First-principles data

## clean Si(001)-(2×1) surface, reaction SiH2I2(g) → SiH2I* + I* (dissociative adsorption; the two halves go to neighbouring atoms of two dimers in one row) at whichever two nearby dimer atoms give the lowest path (bare Si and bare Si), 2.36 nm² surface cell
r2SCAN+rVV10 results
change in activation energy on including ZPE, with the adsorbed state as the initial state: -0.01 eV
ZPE correction to the apparent activation barrier, measured from the separated reactants: 0.00 eV
ΔE_ZPE of adsorption, prior to reaction: 0.01 eV